Calculated properties

At the PET-OMat-S (machine-learned potential) level, ordered Na0.5Li0.5WO2 (space group C2/m, monoclinic) (+3% uniaxial strain along [010]) shows a cell volume per atom of 11.1 Å3/atom. At the DFT (PBE) level, Y2Al2BN5 (space group R3m) shows a calculated density of 4.096 g/cm³, a ⟨d_NN⟩ of 1.876 Å, a length of lattice vector a of 3.273 Å, a lattice parameter c of 40.99 Å and a mean distance d_avg of the 4 nearest atoms from the Y site of 2.184 Å. At the DFT (PBEsol) level, AlAsO4 (space group P3_121, trigonal) shows a formation enthalpy of -2.03 eV/atom. As measured, it has a formation enthalpy of -1431.1 kJ/mol, or -2.4721 eV/atom (298.15 K). According to SevenNet-0 (machine-learned potential), Hf2Zr3Ti2N7 (space group C2/m) (remark: without LO-TO splitting) has a top zone-centre optical mode of 562 cm-1.